Calculated properties

orthorhombic GaAl2P2Sb (Imm2)
functional: DFT-r2SCAN
effective mass of electrons: 0.21 mₑ